Task: estimate the DD-PBE0 on HSE06 geometries result for B_Ge-S_Ge in diamond-cubic germanium (at the measured lattice, charge 0, spin 1/2, about Cs symmetry, nucleus: Ge with 4 Ge at 2.44 to 2.45 Å, 3.94 Å from the atom with the most spin, mean of 2 alike).
Answer: N↑ − N↓ in the atom's Voronoi cell 0.027 electrons

Q: What does r2SCAN on HSE06 geometries give for La_Hf-Sc_Hf in monoclinic hafnium oxide (charge -1, spin 1/2, about C1 symmetry, nucleus: Hf with 7 O at 2.02 to 2.30 Å, 3.82 Å from the atom with the most spin) (remark: this charge is never the stable one)?
A: The N↑ − N↓ in the atom's Voronoi cell is 0.003 electrons.

Q: What does DD-PBE0 on HSE06 geometries give for interstitial Co in diamond cubic Si [Fd-3m] (charge 0, spin 1/2, about D3d symmetry, nucleus: Si with 4 Si at 2.36 Å, 5.88 Å from the atom with the most spin, mean of 2 alike) (remark: not HSE06's ground state)?
A: The N↑ − N↓ in the atom's Voronoi cell is 0.001 electrons.

Q: What does DD-PBE0 on HSE06 geometries give for La_Hf-H_i in ordered Hf0.5Zr0.5O2 [Pc, No. 7] (polar orthorhombic phase, Hf and Zr in alternate (001) planes, charge +1, spin 1/2, about C1 symmetry, nucleus: La with 8 O at 2.30 to 2.94 Å and 1 H at 2.92 Å, part of the defect, 2.31 Å from the atom with the most spin) (remark: a lower, rearranged state exists)?
A: The N↑ − N↓ in the atom's Voronoi cell is 0.032 electrons.

Task: estimate the r2SCAN on HSE06 geometries result for a vanadium substitutional on Si paired with the H interstitial in 4H-silicon carbide (4H polytype, charge 0, spin 1, on the quasi-cubic site of Si, about Cs symmetry, nucleus: Si with 4 C at 1.84 to 1.89 Å, 3.12 Å from the atom with the most spin, mean of 2 alike).
Answer: N↑ − N↓ in the atom's Voronoi cell 0.007 electrons

Q: What does PBEsol on HSE06 geometries give for C_O-C_O in monoclinic zirconia (charge +1, spin 1/2, on the O site with 3 Zr at a mean 2.09 Å and the O site with 3 Zr at a mean 2.09 Å, about C1 symmetry, nucleus: Zr with 6 O at 2.06 to 2.22 Å and 1 C at 2.38 Å, 2.38 Å from the atom with the most spin)?
A: The N↑ − N↓ in the atom's Voronoi cell is 0.064 electrons.

Q: What does PBEsol on HSE06 geometries give for Cd_Ga-Zn_Ga in zincblende gallium phosphide (charge -1, spin 1/2, about Cs symmetry, nucleus: P with 4 Ga at 2.36 to 2.37 Å, 7.55 Å from the atom with the most spin)?
A: The N↑ − N↓ in the atom's Voronoi cell is 0.026 electrons.

Q: What does DD-PBE0 on HSE06 geometries give for N_O-N_O in tetragonal rutile tin dioxide (charge 0, spin 1, about C2h symmetry, nucleus: Sn with 5 O at 2.03 to 2.08 Å and 1 N at 2.10 Å, 2.1 Å from the atom with the most spin, mean of 2 alike)?
A: The N↑ − N↓ in the atom's Voronoi cell is -0.005 electrons.

Task: estimate the PBEsol on HSE06 geometries result for Zn_Y in cubic yttrium oxide (charge +2, spin 3/2, on the Y site with 6 O at a mean 2.28 Å, about C3 symmetry, nucleus: Y with 6 O at 2.22 to 2.33 Å, 2.3 Å from the atom with the most spin, mean of 3 alike) (remark: a lower, rearranged state exists; the ground state is unsure).
Answer: N↑ − N↓ in the atom's Voronoi cell -0.007 electrons